First-principles data

| formula | symmetry | system | functional | remark | mean interatomic distance between gallium and its 10 nearest neighbouring atoms [Å] | mean interatomic distance between aluminum and its 10 nearest neighbouring atoms [Å] |
|---|---|---|---|---|---|---|
| tetragonal GaAlPtNiZr8 | #89 | 1/1 superlattice | r²SCAN | doubtful: the result may have an error that comes from the set-up or the analysis | 2.842 | 2.869 |